Simulation summary

lanthanum(III) sulfate in No. 167
functional: r2SCAN
calculated direct gap Eg^dir: 5.49 eV

Ga2BaB2O7 in No. 63
functional: HSE06 with spin-orbit coupling where it matters, over all directions
conduction-band effective mass: 0.44 m_0